Simulation summary

SiH₂N(C(CH₃)(NCH(CH₃)₂))(CH(CH₃)₂)(ads) on CoSi₂(110) with Co/Si surface termination by r2SCAN+rVV10//rev-vdW-DF2 (remark: the same calculation in rev-vdW-DF2 missed its lab check) → formation energy (against CH4(g), NH3(g), SiH4(g) and H2(g)) 5.09 eV
chlorine interstitial in a-InGaZnO₄, at a site where it rests at charge -1 as a chloride ion, with Cl bonded to Ga at 2.50 Å, In at 2.66 Å, Zn at 2.77 Å, In at 2.96 Å, Fermi level at the conduction band minimum, against ½Cl2 by DFT-r2SCAN (remark: a learned potential made the glass; not checked against measurements; one site in one model) → formation energy (charge -1) -0.85 eV
BBB adsorbed on an aluminum-terminated γ-TiAl(110) slab by optB88-vdW//rev-vdW-DF2 (remark: the same calculation in rev-vdW-DF2 missed its lab check) → formation energy (against BH3(g) and H2(g)) -2.64 eV
CH2CC adsorbed on Al/Rh-terminated RhAl(110) by optB88-vdW//rev-vdW-DF2 (remark: the same calculation in rev-vdW-DF2 missed its lab check) → formation energy (against CH4(g) and H2(g)) 4.47 eV